DFT results

CH₃CH₂OH(ads) → CH₃CH₂O(ads) + H(ads) on Mo(110) at an I precoverage of 5.3 nm⁻² (surface cell area 1.12 nm²) was studied in harmonic transition-state theory on RPBE//rev-vdW-DF2 (remark: the layer rearranges into a higher form than its reference, and a lower one may exist), where its log10 of the backward rate constant in s⁻¹ (300 °C, per site at unit coverages) equals 5.0. Within harmonic transition-state theory on rev-vdW-DF2, the reaction HCl* + O* → OH* + Cl* on Al-terminated NiAl(100) (remark: this method missed its lab check on barriers; no saddle, as the path falls straight to the products; a reactant or product has no intact minimum) is found to have a log10 of the backward rate constant in s⁻¹ (300 °C, per site at unit coverages) of -1.4. the reaction cyclo[CH(SiI2)CHCHCHCH]* → (Cp)* + SiI2* on Ni/Si-terminated NiSi(010) (axes b < a < c) was studied in harmonic transition-state theory on rev-vdW-DF2 (remark: this method missed its lab check on barriers; the barrier may be far too high, as the path may not begin at the reactant's lowest pose), where its log10 of the backward rate constant in s⁻¹ (300 °C, per site at unit coverages) equals 1.9. Within harmonic transition-state theory on rev-vdW-DF2, the reaction Rh(cyclo[CH2CHCHCHCHCH])(MeCp)* → Rh(MeCp)* + cyclo[CH2CHCHCHCHCH]* on Rh(100) (remark: this method missed its lab check on barriers; a ligand is bound by another atom than usual; an adsorbate's ring lies on the surface, and has nearly left its metal; the barrier may be too low, as DFT didn't follow the whole path) is found to have a log10 of the backward rate constant in s⁻¹ (300 °C, per site at unit coverages) of 5.5. Within harmonic transition-state theory on optB88-vdW//rev-vdW-DF2, CH₃CH₂OH(ads) → CH₃CHOH(ads) + H(ads) on Ru(0001) at a F precoverage of 11.8 nm⁻² (surface cell area 1.02 nm²) (remark: the same calculation in rev-vdW-DF2 missed its lab check on clean surfaces' barriers; includes a transfer of charge that depends on the cell, and is probably overstated) is found to have a log10 of the backward rate constant in s⁻¹ (300 °C, per site at unit coverages) of -1.6. Within harmonic transition-state theory on r2SCAN+rVV10//rev-vdW-DF2, the reaction CH3OH* + F* → CH3O* + HF* on Ir(211) precovered with 12.8 F per nm² (1.09 nm² cell) (remark: the same calculation in rev-vdW-DF2 missed its lab check on clean surfaces' barriers; the layer rearranges into a higher form than its reference, and a lower one may exist; an adsorbed state may be short-lived) is found to have a log10 of the backward rate constant in s⁻¹ (300 °C, per site at unit coverages) of 9.2. the reaction SiHCl3* → SiHCl2* + Cl* on Si-terminated CoSi2(111) precovered with 6.3 CH2CHCH2 per nm² (1.12 nm² cell) was studied in harmonic transition-state theory on r2SCAN+rVV10//rev-vdW-DF2 (remark: the same calculation in rev-vdW-DF2 missed its lab check on clean surfaces' barriers; the surface itself rearranges; the layer rearranges into a higher form than its reference, and a lower one may exist; an adsorbed state may be short-lived; the search may have missed a lower arrangement of the layer; the barrier may be too low, as DFT didn't follow the whole path), where its log10 of the backward rate constant in s⁻¹ (300 °C, per site at unit coverages) equals -7.3. Within harmonic transition-state theory on RPBE//rev-vdW-DF2, the cleavage of SiHCl₃* into SiHCl₂* and Cl* on the (100) face of Co/Si-terminated CoSi predosed with 1.3 iPr-amd per square nanometre (1.56 nm² cell, iPr-amd: N,N'-diisopropylacetamidinate) (remark: the saddle is mainly another motion than the bond's breaking) is found to have a log10 of the backward rate constant in s⁻¹ (300 °C, per site at unit coverages) of -2.0. Within harmonic transition-state theory on rev-vdW-DF2, the reaction H2* + Cl* → HCl* + H* on Ru/Si-terminated CsCl-type RuSi(110) precovered with 8.2 Cl per nm² (surface cell area 0.97 nm²) (remark: this method missed its lab check on clean surfaces' barriers; the surface itself rearranges; the layer rearranges into a lower form than its reference; the layer has a lower arrangement that the search missed; the layer rearranges into a higher form than its reference, and a lower one may exist; the search may have missed a lower arrangement of the layer) is found to have a log10 of the backward rate constant in s⁻¹ (300 °C, per site at unit coverages) of 4.3. the splitting of surface-bound SiH₂I₂ into adsorbed SiH₂I and one iodine adatom on the silicon-terminated (110) face of Mo₃Si precovered with 8.9 chlorine atoms per square nanometer (surface cell area 1.35 nm²) was studied in harmonic transition-state theory on r2SCAN+rVV10//rev-vdW-DF2 (remark: the same calculation in rev-vdW-DF2 missed its lab check on clean surfaces' barriers; the layer rearranges into a higher form than its reference, and a lower one may exist), where its log10 of the backward rate constant in s⁻¹ (300 °C, per site at unit coverages) equals -1.7 and its log10 of the reaction probability per collision from the gas (300 °C, if the layer doesn't block it) equals -29.5.